Calculated properties

| Crystal | Symmetry | Method | Remark | Result |
|---|---|---|---|---|
| Be$_{3}$Cd$_{2}$STe$_{4}$ | Cm | PBEsol+D3(BJ) | - | hole effective mass m$_{h}$* harmonically averaged over directions 0.367 mₑ |
| KCu$_{3}$Se$_{2}$ | P$\bar{3}$m1 | mBJ | - | hole effective mass m$_{h}$* harmonically averaged over directions 0.751 mₑ |
| AsPTe$_{3}$ | Cm | r²SCAN+D3(BJ) | doubtful: the gap is so narrow that the bands may be inverted | hole effective mass m$_{h}$* harmonically averaged over directions 0.159 mₑ |
| AgNaSn$_{2}$I$_{6}$ | R3 | SCAN+rVV10 | - | hole effective mass m$_{h}$* harmonically averaged over directions 0.474 mₑ |
| Rh$_{2}$Bi$_{2}$SeS | P2$_{1}$ | r2SCAN | doubtful | hole effective mass m$_{h}$* harmonically averaged over directions 0.337 mₑ |
| YVSe$_{4}$ | I4$_{1}$/amd | r2SCAN | - | hole effective mass m$_{h}$* harmonically averaged over directions 0.911 mₑ |
| Ca2Al3GaTe8 | Pm | r2SCAN | - | hole effective mass m$_{h}$* harmonically averaged over directions 0.478 mₑ; largest normal-mode wavenumber at the simulation cell's Brillouin-zone center 356.8 cm⁻¹; energy of mixing ΔE$_{mix}$ (reference states: CaAl$_{2}$Te$_{4}$ and CaGa$_{2}$Te$_{4}$, both in space group Cccm) 0.655 meV atom⁻¹ |
| Ca$_{6}$TiO$_{8}$ | Fm$\bar{3}$m | SCAN | - | hole effective mass m$_{h}$* harmonically averaged over directions 1.260 mₑ |
| Mg$_{3}$GeSe$_{4}$ | I$\bar{4}$2m | r²SCAN+D3(BJ) | - | hole effective mass m$_{h}$* harmonically averaged over directions 0.759 mₑ |
| Ca$_{4}$TeSF$_{4}$ | C2/m | r2SCAN | doubtful | hole effective mass m$_{h}$* harmonically averaged over directions 0.661 mₑ |
| ordered SnCl$_{1.5}$Br$_{0.5}$ | Cmcm | LDA | - | hole effective mass m$_{h}$* harmonically averaged over directions 1.368 mₑ |
| InGaB$_{2}$N$_{4}$ | R3m | r2SCAN | - | hole effective mass m$_{h}$* harmonically averaged over directions 0.584 mₑ |
| Y$_{2}$ScAu$_{3}$O$_{6}$ | C2/m | PBEsol | doubtful | hole effective mass m$_{h}$* harmonically averaged over directions 0.449 mₑ |
| LiBeAs | P6$_{3}$mc | MS-B86bl | - | hole effective mass m$_{h}$* harmonically averaged over directions 0.239 mₑ |
| Sc4La3GaO12 | P-1 | r2SCAN | - | hole effective mass m$_{h}$* harmonically averaged over directions 1.685 mₑ |
| TlHBr$_{2}$ | I4/mcm | r2SCAN | - | hole effective mass m$_{h}$* harmonically averaged over directions 0.601 mₑ |